RPBE run on Re diffusion along the Σ5(210)[001] STGB in fcc Rh (remark: the same calculation in r2SCAN missed its lab check; not relaxed in its magnetic state) finished: segregation energy referenced to the solute's lowest-energy site in bulk Rh (negative values favor segregation) = -0.09 eV
RPBE run on Zn diffusion along the coincidence-site-lattice interface between Rh(111) and Al-terminated α-Al2O3(0001), 3:1 supercell match, relative rotation 30°, with the strain (-2.2% and -2.2%) applied to Al2O3 (remark: the same calculation in r2SCAN missed its lab check; an idealized interface; the cell's two interfaces act on each other across the thin layer) finished: segregation energy referenced to the solute's lowest-energy site in bulk Rh (negative values favor segregation) = -0.25 eV